orthorhombic CaAl$_{4}$S$_{7}$ (Pmn2$_{1}$, #31), substitutional terbium impurity at the calcium site | hybrid DFT (HSE06) (remark: 4f levels left out) | transition level above valence band (+1/0): 3.48 eV | transition level below conduction band (+1/0): 1.04 eV | transition level above valence band (0/-1): 3.95 eV | transition level below conduction band (0/-1): 0.57 eV